Simulation summary

| Crystal | Case | Theory | Remark | Result |
|---|---|---|---|---|
| Te-doped InAs (F-43m, 6.25% of As sites substituted, 1.1×10²¹ cm⁻³) | neutral dopants in a periodic supercell, lattice constants fixed at the undoped r2SCAN+rVV10 values, without SOC | r2SCAN | the same calculation in HSE06 missed its lab check; the sampled k-points may miss some valleys | E_F − E_V 1.610 eV; increase in the optical gap ΔE_g,opt 1.602 eV; optical effective mass of electrons m*_opt 0.255 m_e; bare plasma energy 2.45 eV |
| InGaZnO₄ (space group R3m) doped with 3.1×10²¹ cm⁻³ Hf on 25% of the Ga sites | host crystal with unmixed Ga and Zn layers at its undoped r2SCAN lattice constants, regularly spaced neutral dopants, without spin-orbit effects | TASK on r²SCAN geometries | the same calculation in HSE06 missed its lab check; the Fermi level is uncertain | E_F − E_V 4.637 eV; increase in the optical gap ΔE_g,opt 1.975 eV |
| 4H-SiC (P63mc) with P on 2.08% of the C sites (1.0×10²¹ cm⁻³) | periodic array of neutral dopants, site beside 4 Si (hexagonal), at the undoped r2SCAN lattice, site symmetry 3m, no spin-orbit coupling | r2SCAN | the same calculation in HSE06 missed its lab check; another form is close in energy, and other methods may prefer it | E_F − E_V 2.830 eV; optical effective mass of electrons m*_opt 0.442 m_e; bare plasma energy 1.77 eV |
| 4H-SiC (P63mc) with P on 6.25% of the Si sites (3.0×10²¹ cm⁻³) | periodic array of neutral dopants, site beside 4 C (quasi-cubic), at the undoped r2SCAN lattice, site symmetry 3m, no spin-orbit coupling | TASK on r²SCAN geometries | the same calculation in HSE06 missed its lab check; another form is close in energy, and other methods may prefer it; the Fermi level is uncertain | E_F − E_V 3.317 eV |
| 1.56 at.% As-substituted Ge (Fd-3m, impurity density 6.8×10²⁰ cm⁻³) | neutral dopants in a periodic supercell, undoped r2SCAN lattice parameters, without SOC, CBM taken at L | r2SCAN | the same calculation in HSE06 missed its lab check; the sampled k-points may miss some valleys | E_F − E_V 0.805 eV; increase in the optical gap ΔE_g,opt 0.451 eV; optical effective mass of electrons m*_opt 0.174 m_e; bare plasma energy 2.33 eV |
| cubic SiC (3C, F-43m) doped with 7.6×10²⁰ cm⁻³ P (1.56% of the C sites) | neutral dopants arranged periodically, fixed undoped r2SCAN cell, without spin-orbit interaction | HSE06 on r²SCAN geometries | this method missed its lab check | E_F − E_V 2.557 eV; optical effective mass of electrons m*_opt 0.331 m_e; bare plasma energy 1.77 eV |
| β-Ga2O3 (C2/m) with Hf on 8.33% of the Ga sites (3.2×10²¹ cm⁻³) | periodic array of neutral dopants, site beside 6 O, at the undoped r2SCAN lattice, no spin-orbit coupling | r2SCAN | the same calculation in HSE06 missed its lab check | E_F − E_V 4.957 eV; increase in the optical gap ΔE_g,opt 2.007 eV; optical effective mass of electrons m*_opt 0.629 m_e; bare plasma energy 2.64 eV |
| InGaZnO₄ (space group R3m) doped with 3.1×10²¹ cm⁻³ Sn on 25% of the In sites | host crystal with unmixed Ga and Zn layers at its undoped r2SCAN lattice constants, regularly spaced neutral dopants, without spin-orbit effects | LAK on r²SCAN geometries | the same calculation in HSE06 missed its lab check; the Fermi level is uncertain | E_F − E_V 3.658 eV; increase in the optical gap ΔE_g,opt 1.685 eV |
| heavily nitrogen-doped 3C-SiC (F-43m, doping concentration 1.8×10²¹ cm⁻³, 3.7% C-site substitution) | neutral dopants arranged periodically, fixed undoped r2SCAN cell, without spin-orbit interaction | r2SCAN | the same calculation in HSE06 missed its lab check | E_F − E_V 2.404 eV; optical effective mass of electrons m*_opt 0.385 m_e; bare plasma energy 2.53 eV |
| 0.781 at.% Bi-substituted Si (Fd-3m, impurity density 3.9×10²⁰ cm⁻³) | neutral dopants arranged periodically, fixed undoped r2SCAN cell, without spin-orbit interaction | HSE06 on r²SCAN geometries | this method missed its lab check | E_F − E_V 1.258 eV; optical effective mass of electrons m*_opt 0.334 m_e; bare plasma energy 1.26 eV |
| R3m phase of InGaZnO₄ with germanium impurities occupying 6.25% of the zinc lattice sites (7.7×10²⁰ per cm³) | host crystal with unmixed Ga and Zn layers at its undoped r2SCAN lattice constants, regularly spaced neutral dopants, without spin-orbit effects | TASK on r²SCAN geometries | the same calculation in HSE06 missed its lab check | E_F − E_V 3.927 eV; increase in the optical gap ΔE_g,opt 1.290 eV; optical effective mass of electrons m*_opt 0.503 m_e; bare plasma energy 2.05 eV |
| β-Ga2O3 (C2/m) with Sn on 2.5% of the Ga sites (9.5×10²⁰ cm⁻³) | periodic array of neutral dopants, site beside 6 O, at the undoped r2SCAN lattice, no spin-orbit coupling | HSE06 on r²SCAN geometries | this method missed its lab check | E_F − E_V 5.044 eV; increase in the optical gap ΔE_g,opt 0.907 eV; optical effective mass of electrons m*_opt 0.406 m_e; bare plasma energy 1.80 eV |
| Ge (Fd-3m) substitutionally doped with 1.4×10²¹ cm⁻³ P (3.12 at.%) | neutral dopants in a periodic supercell, undoped r2SCAN lattice parameters, without SOC, CBM taken at L | HSE06 on r²SCAN geometries | this method missed its lab check; the Fermi level is uncertain; the sampled k-points may miss some valleys | E_F − E_V 1.203 eV; increase in the optical gap ΔE_g,opt 0.547 eV |
| cubic SiC (3C, F-43m) doped with 7.6×10²⁰ cm⁻³ As (1.56% of the C sites) | neutral dopants arranged periodically, fixed undoped r2SCAN cell, without spin-orbit interaction | TASK on r²SCAN geometries | the same calculation in HSE06 missed its lab check; the Fermi level is uncertain | E_F − E_V 2.298 eV |
| 0.463 at.% P-substituted Ge (Fd-3m, impurity density 2.0×10²⁰ cm⁻³) | neutral dopants in a periodic supercell, undoped r2SCAN lattice parameters, without SOC, CBM taken at L | LAK on r²SCAN geometries | the same calculation in HSE06 missed its lab check; the sampled k-points may miss some valleys | E_F − E_V 0.918 eV; increase in the optical gap ΔE_g,opt 0.140 eV; optical effective mass of electrons m*_opt 0.156 m_e; bare plasma energy 1.34 eV |
| ZnO (space group P63mc) doped with 1.2×10²¹ cm⁻³ Y (2.78% of the Zn sublattice) | neutral dopants arranged periodically, fixed undoped r2SCAN cell, without spin-orbit interaction | HSE06 on r²SCAN geometries | this method missed its lab check | E_F − E_V 3.627 eV; increase in the optical gap ΔE_g,opt 1.258 eV; optical effective mass of electrons m*_opt 0.439 m_e; bare plasma energy 1.92 eV |